Calculated properties

compound & system & functional & remark & result \\
\hline
pristine W(110) & (cyclopentadienyl)tris(dimethylamido)hafnium adsorbed on a full inhibitor layer of 3-hexyne (bound by hexyne → C6H9* + ½ H2; 3.4 per nm²), less one molecule per cell,, 1.48 nm² supercell, gas pressure 10 Pa & transition-state theory on optB88-vdW//r2SCAN+rVV10 & not checked against measurements; with estimated vibrations & log10 of the equilibrium fractional coverage of the molecular (non-dissociated) precursor state at 250 °C, ignoring its reactions -8.3 \\
clean (110) surface of tungsten in comparison with amorphous SiO$_2$ bearing 4.1 OH per square nanometer & initial uptake of methoxo(methyl)bis(methylcyclopentadienyl)hafnium after the inhibitor acetylacetone (enol) (100 Pa; a full layer wherever it stays), precursor partial pressure 10 Pa & transition-state theory on optB88-vdW//r2SCAN+rVV10 (no better than guessing on published processes) & r2SCAN+rVV10 missed its lab check on sticking probabilities; first steps on ideal surfaces, not a film's selectivity; one patch of a glass that a learned potential made; the reference surface relaxed to a lower form; the slab has a lower form; this approach missed its lab check on selectivity; uptake on W(110) may be too high & base-10 logarithm of the uptake rate on W(110) relative to SiO$_2$ at 150 °C -18.2; base-10 logarithm of the uptake rate on W(110) relative to SiO$_2$ at 250 °C -16.3; base-10 logarithm of the uptake rate on W(110) relative to SiO$_2$ at 350 °C -14.9 \\
gas-phase formation of Sc(C$_2$H$_5$)Br$_2$ and Zn(C$_2$H$_5$)Br from ScBr$_3$ and Zn(C$_2$H$_5$)$_2$ via ligand exchange & - & PW6B95-D3(BJ)//ωB97X-D3(BJ) & not checked against measurements & enthalpy of reaction at 298 K 16.7 kJ/mol \\
bare Co(0001) & reaction Hf(NMe2)4 → Hf(NMe2)3* + NMe2* (Hf(NMe2)4 = tetrakis(dimethylamido)hafnium) at a full inhibitor layer of butanethiol (bound by BuSH → C4H9S* + ½ H2; 6.1 per nm²), less one molecule per cell,, 1.47 nm² cell, gas at 10 Pa & transition-state theory on r2SCAN+rVV10 & not checked against measurements; a structure isn't fully relaxed; a surface atom is drawn up, over an unknown barrier; from a constrained structure, not a true saddle; the final products' energy is unknown; with estimated vibrations & common logarithm of the net per-site reaction rate in s⁻¹ at 150 °C, competition from other reactions ignored -50.9; common logarithm of the net per-site reaction rate in s⁻¹ at 250 °C, competition from other reactions ignored -42.2; common logarithm of the net per-site reaction rate in s⁻¹ at 350 °C, competition from other reactions ignored -36.3 \\
TiN(111), with a full layer of O in the places of the next N, and H on one O in three & reaction O-H* + HfCl4 → O-HfCl3* + HCl (first ligand exchange), slab model with a 0.93 nm² lateral cell & r2SCAN+rVV10 & - & net charge of the reacting O atom from Bader analysis of the transition state -1.30 e; net charge of the reacting H atom from Bader analysis of the transition state 0.43 e; net charge of the reacting Hf atom from Bader analysis of the transition state 2.53 e; net charge of the reacting Cl atom from Bader analysis of the transition state -0.43 e \\
amorphous phase of In-Ga-Zn-O with 1:3:6 cation stoichiometry & O atom (bonded to 1 Ga and 3 Zn; 2.73 Å from the defect) at an O vacancy (charge 0; the missing O was bonded to 1 Ga and 3 Zn; nearest metals Zn at 1.5 Å, Zn at 1.6 Å, Zn at 1.9 Å, Ga at 2.6 Å and Zn at 3.1 Å) & r²SCAN & not checked against measurements; a learned potential made the glass; includes a lasting rearrangement of the glass; with the core hole its sign may differ & O 1s XPS binding energy shift (initial-state approximation) referenced to the mean of all O sites in the defect-free film 0.06 eV; defect-induced initial-state shift in the O 1s binding energy of the same atom 0.52 eV \\
gas-phase abstraction pathway from MoOCl$_3$ + H to MoOCl$_2$ + HCl & - & PW6B95-D3(BJ)//ωB97X-D3(BJ) & the same calculation in ωB97M-V missed its lab check on activation energies & enthalpy barrier at 298 K with respect to the free reactants on the triplet potential energy surface 11.1 kJ/mol \\
F interstitial in 2:1:1 (In:Ga:Zn) amorphous In-Ga-Zn oxide & at a site where it rests at charge -1 as a fluoride ion, with F bonded to In at 2.15 Å, Zn at 2.19 Å, Ga at 2.28 Å, In at 2.61 Å, Fermi level at the conduction band minimum, against ½F2 & r²SCAN & a learned potential made the glass; not checked against measurements; one site in one model & defect formation energy, q = -1 -3.11 eV \\
Ta$_3$N$_5$ (amorphous) & reaction Ta-N + H2O → Ta-OH + H-N of one molecule with one Ta-N bond, search over bonds of this kind, lowest result & PBE0-D3(BJ) on r2SCAN+rVV10 geometries & barely checked against measurements; a learned potential made the glass; probably about 0.2 eV too low, to judge by coupled cluster on molecules; the search is unsure in glasses with a metal; the molecule may have easier ways to react; the attacked bond doesn't fully break & energy of the activated complex relative to the free gas and the bare glass -0.38 eV \\
gas-phase dissociative electron attachment e⁻ + Rh(NMe2)2 → Rh(NMe2)⁻ + NMe2 & - & r2SCAN-D4//ωB97X-D3(BJ) & not checked against measurements & thermodynamic threshold energy at 0 K 1.97 eV \\
Al(C$_2$H$_5$)$_3$Br* dissociation to Al(C$_2$H$_5$)$_2$Br* + C$_2$H$_5$* on Al$_3$Ti(110)-Al & - & r2SCAN+rVV10//rev-vdW-DF2 & the same calculation in rev-vdW-DF2 missed its lab check; only an estimate, as no saddle converged; a reactant or product has no intact minimum & intrinsic activation energy of the surface step, from the adsorbed reactant 0.39 eV \\
amorphous In-Ga mixed oxide with a molar In-to-Ga ratio of 2:1 & O atom (bonded to 1 In and 2 Ga; to 2 In and 2 Ga without the defect; 2.98 Å from the defect) at interstitial H (charge -1; as H on metal; nearest metals Ga at 1.5 Å, Ga at 2.6 Å, Ga at 2.9 Å, In at 2.9 Å and In at 3.3 Å) & LAK on r2SCAN geometries & such values missed their lab check; a learned potential made the glass; usually not the lowest form at this charge; includes a lasting rearrangement of the glass & ¹⁷O quadrupolar coupling constant C_Q -3.64 MHz \\
amorphous In-Zn mixed oxide with a molar In-to-Zn ratio of 2:1 & O atom (bonded to 4 In; 3.49 Å from the defect) at interstitial H (charge -1; as H on metal; nearest metals Zn at 1.6 Å, In at 2.1 Å, In at 3.1 Å, In at 3.6 Å and Zn at 3.6 Å) & LAK on r2SCAN geometries & such values missed their lab check; a learned potential made the glass; usually not the lowest form at this charge; the sign means little, as η is near 1 & ¹⁷O quadrupolar coupling constant C_Q 1.99 MHz \\
α-cristobalite SiO2(101) with 4.9 single silanols per nm² & N atom (in a molecule with no bond to the surface; bonded to 3 C; accepting an H bond from O) of intact adsorbed NEt3, coverage 0.61 per nm² & r2SCAN ΔSCF on r2SCAN+rVV10 geometries & not checked against measurements & core-level N 1s binding-energy shift (relative to N bonded to 3 C in gaseous NEt3) 1.00 eV; initial-state part of the N 1s shift (relative to N bonded to 3 C in gaseous NEt3) 1.76 eV; final-state (screening) part of the N 1s shift (relative to N bonded to 3 C in gaseous NEt3) -0.76 eV \\
InGaZnO$_4$ quenched into the amorphous state at 3 K ps⁻¹ & O atom (bonded to 3 In and 1 Ga; to 2 In and 1 Ga without the defect; 2.57 Å from the defect) at interstitial H (charge -1; as a hydroxyl; nearest metals Ga at 2.4 Å, Zn at 2.5 Å, Zn at 2.6 Å, In at 2.7 Å and In at 2.8 Å) & HSE06 on r2SCAN geometries & such values missed their lab check; a learned potential made the glass; metals trap two of the electrons, and in HSE06 such forms are almost never as stable as charge +1; includes a lasting rearrangement of the glass & ¹⁷O quadrupolar coupling constant C_Q 3.93 MHz \\
bare Mo(110) surface & Si atom (bonded to N and 3 C) of intact adsorbed SiMe3(NEt2), at a coverage of 0.89/nm² & r2SCAN on r2SCAN+rVV10 geometries & - & Q$_{Bader}$ of Si (ground state) 2.83 e \\